First-principles data

cubic CsCoI$_{3}$ (Pm$\bar{3}$m) / r2SCAN+U (remark: the magnetic order is undecided) / magnetization M 0.00 Bohr magnetons per atom
hexagonal CrRuAs (P$\bar{6}$2m) / GGA-PBE / magnetization M 0.00 Bohr magnetons per atom